Computed values

PtNiGeSi, (110) slab, approximately 7 Å in thickness, {110}-oriented in the parent tetragonal frame, titanium in place of the outermost germanium | PBEsol | mean density of states in a window of roughly ±0.2 eV centred on EF: 0.564 states/eV per atom
bcc iron, (110) surface plane, 16.0 Å thick film | PBEsol | mean density of states in a window of roughly ±0.2 eV centred on EF: 1.059 states/eV per atom | electron spin polarization in an energy window around EF: 19.89 % | highest spin magnetic moment among all atomic sites: 2.588 Bohr magnetons
intermetallic Co2Cu [No. 164] | PBE | mean density of states in a window of roughly ±0.2 eV centred on EF: 0.634 states/eV per atom | ⟨vF⟩: 4.236 10⁵ m/s | electron spin polarization in an energy window around EF: -50.83 % | highest spin magnetic moment among all atomic sites: 1.615 Bohr magnetons
intermetallic W2Ni [No. 139], (101) surface plane, 8.9 Å thick film | RPBE | mean density of states in a window of roughly ±0.2 eV centred on EF: 0.825 states/eV per atom
cobalt nickel silicide Co2NiSi6 [No. 71], (100) surface plane, 5.7 Å thick film | PBE | mean density of states in a window of roughly ±0.2 eV centred on EF: 0.497 states/eV per atom
ZrTiSi4 [C2/m], (110) surface, 7.0 Å film | PBEsol | mean density of states in a window of roughly ±0.2 eV centred on EF: 0.468 states/eV per atom
intermetallic NbMo [No. 65], (100) surface plane, 8.1 Å thick film | PBEsol | mean density of states in a window of roughly ±0.2 eV centred on EF: 1.084 states/eV per atom
Zr3Si2 [P4/mbm] | LDA | mean density of states in a window of roughly ±0.2 eV centred on EF: 0.770 states/eV per atom
orthorhombic platinum silicide, (001) surface plane, 11.8 Å thick film | PBEsol | mean density of states in a window of roughly ±0.2 eV centred on EF: 0.294 states/eV per atom
ZrTi2N2O [I4mm], (110) surface, 8.7 Å film | revPBE | mean density of states in a window of roughly ±0.2 eV centred on EF: 0.491 states/eV per atom
GeO2 (germanium dioxide), (001) slab, ~9 Å thick, outermost O replaced by S | PBE | mean density of states in a window of roughly ±0.2 eV centred on EF: 0.082 states/eV per atom
intermetallic RhCo [No. 187], (11-20) surface plane, 8.0 Å thick film | PBE | mean density of states in a window of roughly ±0.2 eV centred on EF: 1.383 states/eV per atom | electron spin polarization in an energy window around EF: -29.93 % | highest spin magnetic moment among all atomic sites: 2.070 Bohr magnetons
platinum nickel silicide PtNiSi2 [No. 99], (110) surface plane, 4.6 Å thick film | PBEsol (remark: doubtful: the cells may differ in a second way, such as a distortion that only some of them made, so their differences needn't come from the stated change) | mean density of states in a window of roughly ±0.2 eV centred on EF: 0.245 states/eV per atom
ordered MoAs0.5P0.5 [No. 31], (100) surface plane, 8.3 Å thick film | r2SCAN | mean density of states in a window of roughly ±0.2 eV centred on EF: 0.736 states/eV per atom
BaScGeSi [No. 38], (010) surface plane, 4.3 Å thick film | PBE | mean density of states in a window of roughly ±0.2 eV centred on EF: 1.282 states/eV per atom
Ti2HfCN2 [No. 71] | LDA | mean density of states in a window of roughly ±0.2 eV centred on EF: 0.338 states/eV per atom
intermetallic Ni2Cu5 [No. 12] | WC | mean density of states in a window of roughly ±0.2 eV centred on EF: 0.533 states/eV per atom
hafnium tungsten nitride HfWN2 [No. 187], (11-20) surface plane, 5.8 Å thick film | vdW-DF-cx | mean density of states in a window of roughly ±0.2 eV centred on EF: 0.667 states/eV per atom
intermetallic Ni2CuSn [No. 40], (100) surface plane, 8.5 Å thick film | revPBE | mean density of states in a window of roughly ±0.2 eV centred on EF: 0.656 states/eV per atom
Co [Fm-3m], (001) surface, 6.9 Å film | PBEsol | mean density of states in a window of roughly ±0.2 eV centred on EF: 1.222 states/eV per atom | electron spin polarization in an energy window around EF: -75.22 % | highest spin magnetic moment among all atomic sites: 1.877 Bohr magnetons
TaN (tantalum nitride), (10-10) slab, roughly 8 angstroms thick | PBE | mean density of states in a window of roughly ±0.2 eV centred on EF: 0.373 states/eV per atom
titanium molybdenum carbide TiMoC2 [No. 166], (11-20) surface plane, 4.5 Å thick film | WC | mean density of states in a window of roughly ±0.2 eV centred on EF: 0.411 states/eV per atom
PtPd2 [I4/mmm], (001) surface, 5.9 Å film | PBEsol | mean density of states in a window of roughly ±0.2 eV centred on EF: 2.267 states/eV per atom
MnP-type palladium monogermanide [No. 62], (001) surface plane, 9.3 Å thick film | PBE | mean density of states in a window of roughly ±0.2 eV centred on EF: 0.485 states/eV per atom
BaN2 [C2/c] | PBEsol | mean density of states in a window of roughly ±0.2 eV centred on EF: 0.473 states/eV per atom
CoNiGeSi [No. 99], (110) surface plane, 6.6 Å thick film | optB88-vdW | mean density of states in a window of roughly ±0.2 eV centred on EF: 0.651 states/eV per atom
Cu3Sn [P63/mmc], (0001) surface, 6.5 Å film | PBE+D3 | mean density of states in a window of roughly ±0.2 eV centred on EF: 0.413 states/eV per atom
ordered Hf0.5Zr0.5N [No. 59], (100) surface plane, 7.9 Å thick film | PBEsol | mean density of states in a window of roughly ±0.2 eV centred on EF: 0.532 states/eV per atom
MoRuN2 [Pnnm], (100) surface, 9.9 Å film | LDA | mean density of states in a window of roughly ±0.2 eV centred on EF: 0.662 states/eV per atom
AsNbS4 [No. 8], 2D sheet, N = 2 layers | PBE+D3(BJ) (remark: doubtful) | mean density of states in a window of roughly ±0.2 eV centred on EF: 0.139 states/eV per atom
CdI2-type platinum diselenide, 2D sheet, N = 5 layers | LDA | mean density of states in a window of roughly ±0.2 eV centred on EF: 0.223 states/eV per atom
rocksalt tantalum carbide, (001) surface plane, 17.9 Å thick film | LDA | mean density of states in a window of roughly ±0.2 eV centred on EF: 0.318 states/eV per atom